α-cristobalite SiO$_2$(101) with a single-silanol density of 4.9 nm⁻², band of the O-H stretch of OH bonded to Si (one mode per cell) at the reacting site before the step O-SiMe3* + SiCl4 → O-SiCl3* + SiMe3Cl (earlier: SiMe3(NMe2) binds at O-H and loses NMe2 as HNMe2), 1.6 nm² per periodic cell
functional: rev-vdW-DF2
⟨d⟩ of the stretching bonds: 0.974 Å